[DFT-HSE06] Mg3CdHgSeTe4 (P1) (remark: doubtful: it includes the strain energy of another functional's geometry): enthalpy of mixing ΔH_mix from the I4̄ end members Cd₄HgSeTe₄ and Mg₄HgSeTe₄ = -0.171 meV atom⁻¹
[r²SCANh] ordered Mg₀.₂Cd₀.₆Hg₀.₂Se₀.₂Te₀.₈ (P1) (remark: doubtful: it includes the strain energy of another functional's geometry): enthalpy of mixing ΔH_mix from the I4̄ end members Cd₄HgSeTe₄ and Mg₄HgSeTe₄ = 0.496 meV atom⁻¹